Simulation summary

C5OTi6 (space group P4/mmm, #123) by r²SCAN → elastic shear modulus 196 GPa, Young's modulus E 469 GPa
Al2As4GeZn (space group I-42m, #121) by r²SCAN → elastic shear modulus 44 GPa, Young's modulus E 110 GPa
Ga6SeTe5 (space group Cmc21, #36) by r2SCAN+rVV10 → elastic shear modulus 17 GPa, Young's modulus E 42 GPa
AlLiSeTe (space group Pna21, #33) by r2SCAN+rVV10 → elastic shear modulus 16 GPa, Young's modulus E 42 GPa
K5Ba3Bi4Hf4O24 (space group P-42m) by r²SCAN → elastic shear modulus 93 GPa, Young's modulus E 231 GPa
GeH3NaO4 (space group R-3, #148) by r2SCAN+rVV10 → elastic shear modulus 21 GPa, Young's modulus E 54 GPa
C2Pt2Ti3 (space group R-3m, #166) by r²SCAN → elastic shear modulus 104 GPa, Young's modulus E 269 GPa
Y16AlSi11 (space group P-4) by LDA → elastic shear modulus 45 GPa, Young's modulus E 113 GPa
BiO7RuSe (space group P-3, #147) by r2SCAN+rVV10 → elastic shear modulus 24 GPa, Young's modulus E 63 GPa
AlHf2O7Y (space group Cmcm, #63) by r²SCAN → elastic shear modulus 124 GPa, Young's modulus E 315 GPa
PbS (space group P-1) by r2SCAN+rVV10 → elastic shear modulus 13 GPa, Young's modulus E 35 GPa; vs observed: PbS (Fm-3m): Young's modulus 70.2 GPa (300 K, from measured sound speeds, ultrasonic pulse-echo); PbS (galena, Fm-3m): shear modulus 32.6 GPa (isotropic mean value for mineral)
KCa4Y3ZrSb3Se4Cl (space group P4/nmm) by LDA → elastic shear modulus 31 GPa, Young's modulus E 79 GPa
Hf4Cd3PbN2 (space group P-3m1) by LDA → elastic shear modulus 68 GPa, Young's modulus E 174 GPa
As4Cs2In2K2Mg (space group Pban, #50) by r2SCAN+rVV10 → elastic shear modulus 14 GPa, Young's modulus E 36 GPa
LiSiBO4 (space group I-4) by r²SCAN → elastic shear modulus 77 GPa, Young's modulus E 184 GPa
AlMoSi (space group Fdd2, #43) by r2SCAN+rVV10 → elastic shear modulus 116 GPa, Young's modulus E 290 GPa